formula & symmetry & system & method & remark & result \\
\hline
non-crystalline Si$_{3}$N$_{4}$ functionalized with NH$_{2}$ at 4.3 groups/nm² and NH at 4.3 groups/nm² & - & C atom (bonded to H, O and 2 C) of intact adsorbed AlMe2(OiPr), adsorbed at a surface density of 0.86 × 10¹⁴ per cm² & r2SCAN on r2SCAN+rVV10 geometries & one small patch, and a learned potential made the glass; the surface is metastable, as it has a lower form & net Bader charge of the carbon atom in the ground state 0.60 e; C Bader charge (core-hole state, incl. hole charge) -0.54 e; adsorbate Bader electron gain in the core-hole state (overstates charge transfer) 0.09 \\
a-SiO$_{2}$ functionalized with OH at 4.1 groups/nm² & - & C atom (in a molecule with no bond to the surface; bonded to 3 H and C) of intact adsorbed BuOH, adsorbed at a surface density of 0.69 × 10¹⁴ per cm² & r2SCAN on r2SCAN+rVV10 geometries & one small patch, and a learned potential made the glass; the surface is metastable, as it has a lower form & net Bader charge of the carbon atom in the ground state -0.04 e; C Bader charge (core-hole state, incl. hole charge) -1.08 e; adsorbate Bader electron gain in the core-hole state (overstates charge transfer) 0.06 \\
adsorbate-free Ru(0001) & - & C atom (in C2H6N; bonded to 3 H and N; one of 4 alike) of the adsorbed product of the step Ti(NMe2)3* → Ti(NMe2)2* + NMe2* (earlier: Ti(NMe2)4 dissociates at its bond to NMe2), adsorbed at a surface density of 0.99 × 10¹⁴ per cm² & r2SCAN on r2SCAN+rVV10 geometries & the product may have lower forms & net Bader charge of the carbon atom in the ground state 0.37 e; C Bader charge (core-hole state, incl. hole charge) -0.77 e; adsorbate Bader electron gain in the core-hole state (overstates charge transfer) 0.64; max–min spread in initial-state C 1s chemical shifts among like atoms 0.22 eV \\
adsorbate-free Al(111) & - & C atom (bonded to 3 H and C) of intact adsorbed EtSH, adsorbed at a surface density of 0.91 × 10¹⁴ per cm² & r2SCAN on r2SCAN+rVV10 geometries & the hole is probably overscreened in this small cell & C Bader charge (core-hole state, incl. hole charge) -1.11 e; adsorbate Bader electron gain in the core-hole state (overstates charge transfer) 0.42 \\
bare (110) face of NiAl & - & C atom (in CO; bonded to O, and to Ni of the surface) of reacted Ni(CO)4 (split into C3NiO3 (on Al and Ni) and CO (on Ni)), adsorbed at a surface density of 1.08 × 10¹⁴ per cm² & r2SCAN on r2SCAN+rVV10 geometries & other products may be lower & net Bader charge of the carbon atom in the ground state 0.90 e; C Bader charge (core-hole state, incl. hole charge) 0.20 e; adsorbate Bader electron gain in the core-hole state (overstates charge transfer) 1.11 \\
p(2×2) asymmetric-dimer reconstruction of clean Si(100) & - & C atom (in CH3S; bonded to 3 H and S) of reacted MeSH (split into CH3S (on Si) and H (on Si)), adsorbed at a surface density of 0.85 × 10¹⁴ per cm² & r2SCAN on r2SCAN+rVV10 geometries & other products may be lower & net Bader charge of the carbon atom in the ground state -0.10 e; C Bader charge (core-hole state, incl. hole charge) -1.12 e; adsorbate Bader electron gain in the core-hole state (overstates charge transfer) 0.25 \\
Rh & No. 225 & C in an interstitial site at the coherent twin boundary with (111) twin plane & DFT-r2SCAN & - & QTAIM charge of C at the energetically most favorable site in the fault -0.60 e; d$_{NN}$(C), lowest-energy fault site 1.984 angstrom; QTAIM charge of C at a site remote from the fault -0.59 e; nearest-neighbor distance of C far from the fault 1.999 angstrom; relaxation volume far from the fault 8.2 Å^3 \\
hydroxylated monoclinic HfO$_{2}$ ($\bar{1}$11) facet with 2.3 terminal OH and 2.3 μ-OH groups per nm² & - & C atom (bonded to 2 H and 2 C; one of 2 alike) of intact adsorbed butanal, adsorbed at a surface density of 0.76 × 10¹⁴ per cm² & r2SCAN on r2SCAN+rVV10 geometries & a bond of the surface opens & net Bader charge of the carbon atom in the ground state 0.04 e; C Bader charge (core-hole state, incl. hole charge) -1.09 e; adsorbate Bader electron gain in the core-hole state (overstates charge transfer) 0.16; max–min spread in initial-state C 1s chemical shifts among like atoms 0.16 eV \\